DFT results

According to r²SCAN+rVV10, BaCuPuTe4 (space group P21/m) has a normalized first moment of the occupied Pu 5f projected density of states about E_F of -1.10 eV, a tellurium 5s occupation number per atom of 1.8, a normalized first moment of the occupied Te 5s projected density of states about E_F of -10.82 eV, a tellurium 5p occupation number per atom of 4.6 and a normalized first moment of the occupied Te 5p projected density of states about E_F of -2.38 eV.